Computed values

Calculations on Cr_{Si} in diamond cubic Si (space group Fd-3m) (charge -1, spin 3/2, about C3v symmetry, nucleus: Si with 4 Si at 2.33 to 2.36 Å, 4.01 Å from the atom with the most spin, mean of 3 alike) with DFT-HSE06 (remark: the isotropic part lacks core polarization) yield a principal ²⁹Si hyperfine value (smallest in size) of -11.3 MHz, a principal ²⁹Si hyperfine value (middle in size) of -11.3 MHz and a principal ²⁹Si hyperfine value (largest in size) of -14.2 MHz.
With DFT-HSE06, we obtain for a vacancy of C next to a vacancy of Si in 4H-SiC (space group P63mc) (4H polytype, charge 0, spin 1, on the hexagonal site of Si and the quasi-cubic site of C, about Cs symmetry, nucleus: Si with 4 C at 1.83 to 1.91 Å, 1.83 Å from the atom with the most spin, mean of 2 alike, the highest in isotropic coupling's size of 3 such) (remark: the ground state is unsure; the isotropic part lacks core polarization) a principal ²⁹Si hyperfine value (smallest in size) of 11.8 MHz, a principal ²⁹Si hyperfine value (middle in size) of 12.6 MHz and a principal ²⁹Si hyperfine value (largest in size) of 13.0 MHz.